Computed values

Within r2SCAN, Ti substituting for Al at the (112)[1-10] symmetric tilt grain boundary in θ-CuAl2 (substituting for Al 2.8 Å from the boundary plane, one solute atom per 0.83 nm²) (remark: not checked against measurements) is found to have an E_seg relative to a substitutional site in bulk CuAl2 (negative if bound) of -0.27 eV.